Computed values

In₂AuPd [P4/mmm], under 10 GPa
functional: r2SCAN
remark: without LO-TO splitting
highest Γ-point phonon frequency: 174 cm^-1

AlN, biaxial ε∥ = -0.8%, (11-20) plane
functional: vdW-DF2
elastic strain energy: 1.782 meV per atom
mean in-plane normal stress in the tension-positive convention: -3.205 GPa

Ti₄ScHf₃P₄ [I4mm]
functional: r²SCAN+SOC
atomic volume: 16.1 Å³/atom

Al₇Ru [P-1]
functional: HISS
density of states within about 0.2 eV of the Fermi energy: 0.359 states/eV per atom

Al₃InP₂SbAs [Cm]
functional: PBEsol
atomic volume: 24.2 Å³/atom

SrBaCl₄ [P4/nmm], 2:2 superlattice
functional: r2SCAN
remark: doubtful
mh* (harmonic average over directions): 1.274 m_e

ScSbV₂O₈ [P2]
functional: HSE06
enthalpy of formation: -2.41 eV/atom

CdZnMg₄O₆ [C2/m]
functional: SevenNet-l3i5 (machine-learned potential)
atomic volume: 10.5 Å³/atom

Ge₃SiO₈ [Pmmm]
functional: WC
atomic volume: 9.2 Å³/atom

Al₂Ti₅ [C2/m], under 12 GPa
functional: PET-OMAD-S (machine-learned potential)
remark: without LO-TO splitting
highest Γ-point phonon frequency: 372 cm^-1

Ba₄SeTe₃ [Pmmm], under 3 GPa
functional: HISS+SOC
computed band-gap energy: 2.14 eV

RuNiSrGe₂ [I-4m2]
functional: r²SCAN+rVV10
atomic volume: 18.3 Å³/atom